At the r²SCAN ΔSCF on r²SCAN+rVV10 geometries level, a surface Zr atom (bonded to 6 O, and to N of the adsorbate; 0.9 Å below the adsorbate-free surface's top heavy atom; one of 2 alike) beside intact adsorbed Ti(NMe2)4 on clean m-ZrO<sub>2</sub>(-111) (areal coverage of 0.75 per square nanometer) (remark: its lab check passed, but had no case like this; less sure for a transition metal in a compound) shows a Zr 3d5/2 CLS relative to the substrate component of -0.31 eV, an initial-state component of the Zr 3d5/2 binding energy shift with respect to the substrate line of -0.27 eV and a Zr 3d5/2 core-level shift from the substrate line (final-state part only) of -0.04 eV.